DFT results

r²SCAN+rVV10 predicts that Sn substituting for Si in SiN2 (space group Pa-3) (1 in 16) has a substitution energy of 4.78 eV.

DFT (r2SCAN) gives Ge substituting for N (site 2 of 2) in orthorhombic ZnSiN2 (space group Pna21) (1 in 16) a substitution energy of 6.64 eV.

hybrid DFT (HSE06) gives P-site Se in U2PN2 (space group P-3m1) (sublattice concentration 1/6) (remark: doubtful: it includes the strain energy of another functional's geometry) a substitution energy of -1.50 eV.

r²SCAN+rVV10 predicts that V substituting for Sn in SrSnO3 (space group Imma) (1 in 6) (remark: doubtful: it includes the strain energy of another functional's geometry) has a substitution energy of -2.16 eV.